Calculated properties

- substitutional Zr replacing Hf at the monoclinic HfO2 (101) twin boundary, charge 0, one solute atom per 0.82 nm²: r²SCAN (remark: not checked against measurements) min E_seg vs. substitutional solute in bulk HfO2 (E_seg < 0: segregation favored) -0.05 eV